DFT results

Task: estimate the vdW-DF2 result for Zn₃Sn₃Te₅Se (space group Cm).
Answer: CBM effective mass 0.18 m_e

Task: estimate the r2SCAN result for NbPdAl (space group I4mm) (on the lattice of NbPdGa).
Answer: mean nearest-neighbour distance 2.650 Å and average of the 12 shortest interatomic distances from the Al site 2.762 Å

Q: What does PBEsol give for ordered ZnS₀.₈Se₀.₂ (space group R3m)?
A: The formation energy from the elements is -0.79 eV per atom.

Q: What does r2SCAN+D3(BJ) give for CuSiO3 (space group Pmma) (+3% uniaxial strain along [010], other dimensions held) (remark: not the ground state)?
A: The lowest optical-branch frequency at the BZ center (negative for an imaginary mode) is 34.93 cm^-1.

Q: What does r2SCAN give for Cu₃AuPt₂ (space group P4/mmm)?
A: The formation energy from the elements is -0.13 eV per atom.

Task: estimate the LDA+U result for ordered CoPSe₀.₇₅S₀.₂₅ (space group R3).
Answer: speed of sound (shear waves, polycrystal) 4.485 km s⁻¹ and θ_D from elastic constants 619.4 K

Q: What does r2SCAN+D3(BJ) give for HfTeHBr (space group R3m)?
A: The CBM effective mass is 0.54 m_e.

Q: What does MACE-MPA-0 (machine-learned potential) give for LuGeS (space group P4/nmm)?
A: The lowest optical-branch frequency at the BZ center (negative for an imaginary mode) is 67.58 cm^-1.

Task: estimate the r2SCAN result for AcLaLi₄K₂As₄ (space group C2/m) (+1% (001) biaxial strain, out-of-plane dimension fixed).
Answer: static dielectric constant κ 18.7

Task: estimate the HSE03 result for Co₂Pt (space group Cmcm).
Answer: total magnetic moment per atom 1.57 Bohr magnetons per atom

Q: What does HSE06 give for Mg₂SrP₂O₈ (space group P3̄)?
A: The calculated energy gap is 6.69 eV.

Task: estimate the PBEsol result for chalcopyrite cadmium germanium arsenide (space group I4̄2d).
Answer: mean atomic volume 25.0 Å³/atom